Within HSE06 on r2SCAN+rVV10 geometries, 6L WS2 (AbA BcB AbA BcB CaC AbA) (registry given bottom first, anions in caps) (remark: not checked against measurements) is found to have a layer 6 character of the valence-band maximum (bottom layer = 1) of 11 %, a CBM energy at the K point referenced to the top-surface vacuum level of -3.950 eV, a share of the CBM partial charge density in layer 1 from the bottom of 0.00 %, a share of the CBM partial charge density in layer 2 from the bottom of 0.00 %, a share of the CBM partial charge density in layer 3 from the bottom of 100 % and a share of the CBM partial charge density in layer 4 from the bottom of 0.00 %.